## BaPdSb2 (space group P2_1/m, no. 11)
r2SCAN+SOC results
DOS near EF (about ±0.4 eV): 0.364 states/eV per atom

## Ti2W10Al3Cu (space group Fmm2, no. 42)
DFT (PBEsol) results
DOS near EF (about ±0.4 eV): 0.788 states/eV per atom
ΔH_mix relative to TiW5Al2 (P-4m2) and TiW5Cu2 (P-4m2): 16.24 meV/atom

## DyTi2Ga4 (space group I4/mmm)
MGGAC results
DOS near EF (about ±0.4 eV): 0.821 states/eV per atom
spin polarization around the Fermi energy: -34.55 %
largest atomic spin magnetic moment: 4.824 μ_B

## rhombohedral lanthanum ferrite (space group R-3c, no. 167)
r2SCAN meta-GGA results
magnetization M: 0.98 μ_B/atom
experimental value: LaFeO3 (orthorhombic perovskite, Pnma): saturation moment per atom = 0.0088 μB (single crystal, in a saturating field, weak ferromagnetic moment of canted antiferromagnet)

## RbCdInCl6 (space group P312, no. 149)
N12 results
remark: doubtful: it includes the strain energy of another functional's geometry
formation enthalpy: -1.30 eV/atom

## Ta2Ni3Zn (space group P6_3/mmc, no. 194)
SevenNet-0 (machine-learned potential) results
average volume per atom: 13.5 A^3/atom

## diphosphorus trisulfide (P2S3) (space group Pnma, no. 62)
HSEsol results
computed bandgap energy: 1.32 eV

## YRh4Si2 (space group P4_2/mnm, no. 136)
DFT-LDA results
DOS near EF (about ±0.4 eV): 0.666 states/eV per atom